We ran r2SCAN + transition-state theory on an O vacancy in amorphous Ga-Zn oxide (Ga:Zn = 1:2) (remark: a learned potential made the glass; not checked against measurements) and found that its standard deviation over samples of the activation energy of the defect's diffusivity (charge +2, 100 to 400 °C) is 0.30 eV.
When a-In-Zn-O (In:Zn = 1:5) containing an H_i defect is calculated with HSE06 + transition-state theory with r2SCAN prefactors (remark: a learned potential made the glass; the activation energy is too high, to judge by measurements), the standard deviation over samples of the activation energy of the defect's diffusivity (charge +1, 100 to 400 °C) is 0.15 eV.
We ran HSE06 + transition-state theory with r2SCAN prefactors on O-vacancy defect in a-In-Ga-Zn-O of metal composition In:Ga:Zn = 4:2:3 (atomic) (remark: a learned potential made the glass; not checked against measurements) and found that its standard deviation over samples of the activation energy of the defect's diffusivity (charge +2, 100 to 400 °C) is 0.22 eV.
We ran DD-PBE0 + transition-state theory with r2SCAN prefactors on O-vacancy defect in a-In-Ga-Zn-O of metal composition In:Ga:Zn = 5:1:3 (atomic) (remark: a learned potential made the glass; not checked against measurements) and found that its standard deviation over samples of the activation energy of the defect's diffusivity (charge +2, 100 to 400 °C) is 0.23 eV.
When O-vacancy defect in an a-In-Zn-O film composition of In:Zn = 1:3 (atomic) is calculated with HSE06 + transition-state theory with r2SCAN prefactors (remark: a learned potential made the glass; not checked against measurements), the standard deviation over samples of the activation energy of the defect's diffusivity (charge +2, 100 to 400 °C) is 0.27 eV.
When O-vacancy defect in an a-In-Ga-O film composition of In:Ga = 3:1 (atomic) is calculated with HISS + transition-state theory with r2SCAN prefactors (remark: a learned potential made the glass; not checked against measurements), the standard deviation over samples of the activation energy of the defect's diffusivity (charge +2, 100 to 400 °C) is 0.30 eV.
When O-vacancy defect in an a-In-Zn-O film composition of In:Zn = 1:2 (atomic) is calculated with DD-PBE0 + transition-state theory with r2SCAN prefactors (remark: a learned potential made the glass; not checked against measurements), the standard deviation over samples of the activation energy of the defect's diffusivity (charge +2, 100 to 400 °C) is 0.13 eV.
We ran HSE06 + transition-state theory with r2SCAN prefactors on interstitial hydrogen in amorphous InGaZnO4 quenched at 270 K/ps (remark: a learned potential made the glass; the activation energy is too high, to judge by measurements) and found that its standard deviation over samples of the activation energy of the defect's diffusivity (charge +1, 100 to 400 °C) is 0.20 eV.
We ran HSE06 (relaxed in HSE06) + transition-state theory with r2SCAN prefactors on interstitial H in amorphous In-Ga oxide (In:Ga = 2:1) (remark: a learned potential made the glass; the activation energy is too high, to judge by measurements) and found that its standard deviation over samples of the activation energy of the defect's diffusivity (charge +1, 100 to 400 °C) is 0.12 eV.
When O-vacancy defect in an a-Ga-Zn-O film composition of Ga:Zn = 1:1 (atomic) is calculated with HISS + transition-state theory with r2SCAN prefactors (remark: a learned potential made the glass; not checked against measurements), the standard deviation over samples of the activation energy of the defect's diffusivity (charge +2, 100 to 400 °C) is 0.30 eV.
When a-In-Ga-Zn-O (In:Ga:Zn = 1:3:2) containing an H_i defect is calculated with r2SCAN + transition-state theory (remark: a learned potential made the glass; the activation energy is too high, to judge by measurements), the standard deviation over samples of the activation energy of the defect's diffusivity (charge +1, 100 to 400 °C) is 0.18 eV.
We ran r2SCAN + transition-state theory on an O vacancy in amorphous In-Zn oxide (In:Zn = 5:1) (remark: a learned potential made the glass; not checked against measurements) and found that its standard deviation over samples of the activation energy of the defect's diffusivity (charge +2, 100 to 400 °C) is 0.15 eV.
We ran HSE06 + transition-state theory with r2SCAN prefactors on interstitial H in amorphous In-Ga-Zn oxide (In:Ga:Zn = 2:2:1) (remark: a learned potential made the glass; the activation energy is too high, to judge by measurements) and found that its standard deviation over samples of the activation energy of the defect's diffusivity (charge +1, 100 to 400 °C) is 0.08 eV.
When a-In-Ga-Zn-O (In:Ga:Zn = 1:1:2) containing an H_i defect is calculated with DD-PBE0 + transition-state theory with r2SCAN prefactors (remark: a learned potential made the glass; the activation energy is too high, to judge by measurements), the standard deviation over samples of the activation energy of the defect's diffusivity (charge +1, 100 to 400 °C) is 0.16 eV.
We ran DD-PBE0 + transition-state theory with r2SCAN prefactors on an O vacancy in amorphous In-Ga-Zn oxide (In:Ga:Zn = 2:1:3) (remark: a learned potential made the glass; not checked against measurements) and found that its standard deviation over samples of the activation energy of the defect's diffusivity (charge +2, 100 to 400 °C) is 0.27 eV.
We ran DD-PBE0 + transition-state theory with r2SCAN prefactors on an O vacancy in amorphous In-Ga oxide (In:Ga = 1:2) (remark: a learned potential made the glass; not checked against measurements) and found that its standard deviation over samples of the activation energy of the defect's diffusivity (charge +2, 100 to 400 °C) is 0.39 eV.
We ran DD-PBE0 + transition-state theory with r2SCAN prefactors on a-Ga-Zn-O (Ga:Zn = 2:1) containing an H_i defect (remark: a learned potential made the glass; the activation energy is too high, to judge by measurements) and found that its standard deviation over samples of the activation energy of the defect's diffusivity (charge +1, 100 to 400 °C) is 0.12 eV.
We ran r2SCAN + transition-state theory on O-vacancy defect in a-In-Ga-Zn-O of metal composition In:Ga:Zn = 1:3:6 (atomic) (remark: a learned potential made the glass; not checked against measurements) and found that its standard deviation over samples of the activation energy of the defect's diffusivity (charge +2, 100 to 400 °C) is 0.29 eV.
We ran HSE06 + transition-state theory with r2SCAN prefactors on O-vacancy defect in a-In-Ga-Zn-O of metal composition In:Ga:Zn = 2:1:1 (atomic) (remark: a learned potential made the glass; not checked against measurements) and found that its standard deviation over samples of the activation energy of the defect's diffusivity (charge +2, 100 to 400 °C) is 0.21 eV.
When an O vacancy in amorphous Ga-Zn oxide (Ga:Zn = 5:1) is calculated with DD-PBE0 + transition-state theory with r2SCAN prefactors (remark: a learned potential made the glass; not checked against measurements), the standard deviation over samples of the activation energy of the defect's diffusivity (charge +2, 100 to 400 °C) is 0.28 eV.
When a-In-Zn-O (In:Zn = 2:1) containing an H_i defect is calculated with HSE06 (relaxed in HSE06) + transition-state theory with r2SCAN prefactors (remark: a learned potential made the glass; the activation energy is too high, to judge by measurements), the standard deviation over samples of the activation energy of the defect's diffusivity (charge +1, 100 to 400 °C) is 0.19 eV.
When missing oxygen atom in the amorphous In2O3 network is calculated with HSE06 (relaxed in HSE06) + transition-state theory with r2SCAN prefactors (remark: a learned potential made the glass; not checked against measurements), the standard deviation over samples of the activation energy of the defect's diffusivity (charge +2, 100 to 400 °C) is 0.25 eV.
We ran HSE06 + transition-state theory with r2SCAN prefactors on interstitial H in amorphous In-Ga-Zn oxide (In:Ga:Zn = 4:1:1) (remark: a learned potential made the glass; the activation energy is too high, to judge by measurements) and found that its standard deviation over samples of the activation energy of the defect's diffusivity (charge +1, 100 to 400 °C) is 0.20 eV.
We ran DD-PBE0 + transition-state theory with r2SCAN prefactors on a-In-Ga-Zn-O (In:Ga:Zn = 3:2:1) containing an H_i defect (remark: a learned potential made the glass; the activation energy is too high, to judge by measurements) and found that its standard deviation over samples of the activation energy of the defect's diffusivity (charge +1, 100 to 400 °C) is 0.19 eV.
We ran DD-PBE0 + transition-state theory with r2SCAN prefactors on interstitial H in amorphous In-Ga-Zn oxide (In:Ga:Zn = 3:1:1) (remark: a learned potential made the glass; the activation energy is too high, to judge by measurements) and found that its standard deviation over samples of the activation energy of the defect's diffusivity (charge +1, 100 to 400 °C) is 0.13 eV.